Computed values

crystal, case, functional, remark, result
gas-phase reaction YCp2(OiPr) → YCp2 + OiPr, -, a collision-limit estimate on r²SCAN-D4//PBE0-D3(BJ), not checked against measurements, log10 of the upper-bound first-order rate constant (s⁻¹) in the high-pressure limit at 200 °C -32.3; log10 of the upper-bound first-order rate constant (s⁻¹) in the high-pressure limit at 300 °C -23.3; log10 of the upper-bound first-order rate constant (s⁻¹) in the high-pressure limit at 400 °C -16.9
gas-phase reaction GaEt2 → GaEt + Et, -, a collision-limit estimate on CCSD(T)//PBE0-D3(BJ), not checked against measurements, log10 of the upper-bound first-order rate constant (s⁻¹) in the high-pressure limit at 200 °C 6.4; log10 of the upper-bound first-order rate constant (s⁻¹) in the high-pressure limit at 300 °C 8.7; log10 of the upper-bound first-order rate constant (s⁻¹) in the high-pressure limit at 400 °C 10.3
gas-phase reaction NbF5(AsH3) → NbF5 + AsH3, -, a collision-limit estimate on r²SCAN-D4//PBE0-D3(BJ), not checked against measurements; at the collision or kT/h limit, log10 of the upper-bound first-order rate constant (s⁻¹) in the high-pressure limit at 200 °C 13.0
gas-phase reaction SiH2(NMe3) → SiH2 + NMe3, -, a collision-limit estimate on PBE0-D3(BJ), not checked against measurements, log10 of the upper-bound first-order rate constant (s⁻¹) in the high-pressure limit at 200 °C 1.7; log10 of the upper-bound first-order rate constant (s⁻¹) in the high-pressure limit at 300 °C 4.5; log10 of the upper-bound first-order rate constant (s⁻¹) in the high-pressure limit at 400 °C 6.4
gas-phase reaction Si(iBu)F3 → SiF3 + iBu, -, a collision-limit estimate on CCSD(T)//PBE0-D3(BJ), not checked against measurements, log10 of the upper-bound first-order rate constant (s⁻¹) in the high-pressure limit at 200 °C -25.7; log10 of the upper-bound first-order rate constant (s⁻¹) in the high-pressure limit at 300 °C -17.8; log10 of the upper-bound first-order rate constant (s⁻¹) in the high-pressure limit at 400 °C -12.2
gas-phase reaction SnH3(NHtBu) → SnH3 + NHtBu, -, a collision-limit estimate on r²SCAN-D4//PBE0-D3(BJ), not checked against measurements, log10 of the upper-bound first-order rate constant (s⁻¹) in the high-pressure limit at 200 °C -9.7; log10 of the upper-bound first-order rate constant (s⁻¹) in the high-pressure limit at 300 °C -4.7; log10 of the upper-bound first-order rate constant (s⁻¹) in the high-pressure limit at 400 °C -1.3
gas-phase reaction Mg(MeCp)2 → Mg(MeCp) + MeCp, -, a collision-limit estimate on ωB97M-V//PBE0-D3(BJ), not checked against measurements, log10 of the upper-bound first-order rate constant (s⁻¹) in the high-pressure limit at 200 °C -17.1; log10 of the upper-bound first-order rate constant (s⁻¹) in the high-pressure limit at 300 °C -10.6; log10 of the upper-bound first-order rate constant (s⁻¹) in the high-pressure limit at 400 °C -6.0
gas-phase reaction Mo(OMe)5 → Mo(OMe)4 + OMe, -, a collision-limit estimate on r²SCAN-D4//PBE0-D3(BJ), not checked against measurements; a ground state's spin is unsure, log10 of the upper-bound first-order rate constant (s⁻¹) in the high-pressure limit at 200 °C -16.4; log10 of the upper-bound first-order rate constant (s⁻¹) in the high-pressure limit at 300 °C -10.5; log10 of the upper-bound first-order rate constant (s⁻¹) in the high-pressure limit at 400 °C -6.3
gas-phase reaction TaCl(NH2)4 → TaCl(NH2)3 + NH2, -, a collision-limit estimate on r²SCAN-D4//PBE0-D3(BJ), not checked against measurements, log10 of the upper-bound first-order rate constant (s⁻¹) in the high-pressure limit at 200 °C -19.7; log10 of the upper-bound first-order rate constant (s⁻¹) in the high-pressure limit at 300 °C -12.9; log10 of the upper-bound first-order rate constant (s⁻¹) in the high-pressure limit at 400 °C -8.2
gas-phase reaction GeEtCl3 → GeEtCl2 + Cl, -, a collision-limit estimate on ωB97M(2)//PBE0-D3(BJ), not checked against measurements, log10 of the upper-bound first-order rate constant (s⁻¹) in the high-pressure limit at 200 °C -26.5; log10 of the upper-bound first-order rate constant (s⁻¹) in the high-pressure limit at 300 °C -18.9; log10 of the upper-bound first-order rate constant (s⁻¹) in the high-pressure limit at 400 °C -13.5
gas-phase reaction Sc(dmae)3 → Sc(dmae)2 + dmae, dmae: 2-dimethylaminoethoxo, a collision-limit estimate on r²SCAN-D4//PBE0-D3(BJ), not checked against measurements; the functionals disagree widely, log10 of the upper-bound first-order rate constant (s⁻¹) in the high-pressure limit at 200 °C -31.1; log10 of the upper-bound first-order rate constant (s⁻¹) in the high-pressure limit at 300 °C -21.9; log10 of the upper-bound first-order rate constant (s⁻¹) in the high-pressure limit at 400 °C -15.4
gas-phase reaction [Zn(OtBu)2]2 → 2 Zn(OtBu)2, -, a collision-limit estimate on PBE0-D3(BJ), not checked against measurements, log10 of the upper-bound first-order rate constant (s⁻¹) in the high-pressure limit at 200 °C 1.8; log10 of the upper-bound first-order rate constant (s⁻¹) in the high-pressure limit at 300 °C 5.1; log10 of the upper-bound first-order rate constant (s⁻¹) in the high-pressure limit at 400 °C 7.4